{"compound": "WReS3Se", "space_group": "Cm", "system": "two-dimensional crystal, 1 ML", "method": "MS-PBEl", "remark": "doubtful", "workfunction [eV]": 3.89}
{"compound": "Co2NiCu2", "space_group": "I4mm", "system": "(110) surface, 6.9 Å film", "method": "vdW-DF-cx", "workfunction [eV]": 4.46}
{"compound": "V2RhC(11-20) surface", "space_group": "R3m", "system": "4.3 Å thin film", "method": "DFT-PBEsol", "workfunction [eV]": 4.32}
{"compound": "CaTlTeI", "space_group": "R3m", "system": "two-dimensional crystal, 3-layer-thick film", "method": "HISS", "remark": "doubtful", "workfunction [eV]": 6.57}
{"compound": "TiZrTaSe6", "space_group": "R3", "system": "two-dimensional crystal, 1 ML", "method": "rVV10", "workfunction [eV]": 5.18}
{"compound": "YCo2Si2(100) surface", "space_group": "I4/mmm", "system": "11.5 Å thin film", "method": "DFT (r2SCAN)", "workfunction [eV]": 4.26}
{"compound": "Ba2PdGe", "space_group": "R3m", "system": "(11-20) surface, 9.0 Å film", "method": "vdW-DF3-opt1", "workfunction [eV]": 2.82}
{"compound": "SrRh2Sn2(101) surface", "space_group": "I4/mmm", "system": "4.1 Å thin film", "method": "DFT (r2SCAN)", "workfunction [eV]": 4.48}
{"compound": "Mg2Ir3Zn6", "system": "(100) thin film, ≈9-Å-thick layer with the outermost Mg substituted by Cd, indices in the ordered crystal's lattice basis", "method": "DFT-PBEsol", "workfunction [eV]": 4.29}
{"compound": "Pt5Ag4(110) surface", "space_group": "I4/mmm", "system": "12.0 Å thin film", "method": "hybrid DFT (HSE06)", "workfunction [eV]": 4.84}
{"compound": "LaY2In(100) surface", "space_group": "I-4m2", "system": "7.1 Å thin film", "method": "r2SCAN+SOC", "workfunction [eV]": 3.07}
{"compound": "Sc3SiN", "system": "(100) thin film, ≈9-Å-thick layer with the outermost Sc substituted by Ga, indices in the ordered crystal's lattice basis", "method": "hybrid DFT (HSE06)", "workfunction [eV]": 3.95}